DFT results

[HSE06-D3(BJ)//r2SCAN+rVV10] bulk solid SnF4 (I4/mmm), etch reaction SnF4(s) + NMe3(g) → SnF4(NMe3)(g) (remark: only r2SCAN+rVV10 has a lab check's verdict): energy of the overall reaction per atom removed = 0.29 eV